{"formula": "Mg1 N2 Si1", "sg": "P3m1", "xc": "PBE", "max. Γ phonon freq. (computed cell) [cm-1]": 1025}
{"formula": "Al1 O3 Sc1", "sg": "R-3c", "xc": "SevenNet-l3i5 (machine-learned potential)", "max. Γ phonon freq. (computed cell) [cm-1]": 722.0}